DFT results

Zr2ZnIn (I4/mmm)
functional: PBEsol
bulk modulus B: 108 GPa

Ru-Cu-Co compound Ru2Cu2Co (Immm)
functional: PET-OMat-S (machine-learned potential)
bulk modulus B: 195 GPa